DFT results

| Crystal | Space group | Method | Remark | Formation energy from the elements [eV per atom] |
|---|---|---|---|---|
| AlSc3Mg2O8 | R-3m | LDA | doubtful: it includes the strain energy of another functional's geometry | -3.57 |
| Zn3S2Se | Immm | LDA | - | -0.67 |